Calculated properties

According to r2SCAN, K2Sb2SSe3 in P1 has an E_form of -0.84 eV atom⁻¹.

According to PET-MAD-S 1.6 (machine-learned potential), MgSc3Ag2 in No. 123 has an E_form of -0.20 eV atom⁻¹.

According to WC, Heusler TiFe2Al has an E_form of -0.50 eV atom⁻¹.

According to LDA, Al4PBiSb2 in No. 115 has an E_form of -0.14 eV atom⁻¹.

At the r2SCAN+rVV10 level, CaTaNbO6 in No. 8 shows an E_form of -3.21 eV atom⁻¹.

According to PBEsol, Cs2NbOF5 in No. 107 has an E_form of -3.03 eV atom⁻¹.

According to LDA, CoPd2Al3 in No. 164 has an E_form of -0.76 eV atom⁻¹.

According to PBEsol, Ba3SeTe2 in No. 164 has an E_form of -1.88 eV atom⁻¹.

At the PET-MAD-S 1.6 (machine-learned potential) level, Ga5PSb4 in Imm2 shows an E_form of -0.26 eV atom⁻¹.

According to HSE06, MnSF in P3m1 (remark: not the ground state; doubtful: it includes the strain energy of another functional's geometry) has an E_form of -1.49 eV atom⁻¹.

At the PBEsol level, Mg3ZnS3Se in No. 156 shows an E_form of -1.20 eV atom⁻¹.

According to PBEsol, MnCo3 in No. 221 has an E_form of 0.01 eV atom⁻¹.

At the PBEsol level, LiSbSe2 in R-3m shows an E_form of -0.64 eV atom⁻¹.

At the r2SCAN+D4 level, cadmium tetraphosphide in No. 14 shows an E_form of -0.14 eV atom⁻¹.

At the TM level, CsKPdI4 in No. 47 shows an E_form of -1.15 eV atom⁻¹.

According to PET-OMat-S (machine-learned potential), Co4Sb4TeSe3 in No. 146 has an E_form of -0.27 eV atom⁻¹.